Calculated properties

Ti8N5 (P-4m2) by r2SCAN+rVV10 → mean atomic volume 11.5 A^3/atom
NiPtSi2 (Pmc21) by r2SCAN meta-GGA → mean atomic volume 13.4 A^3/atom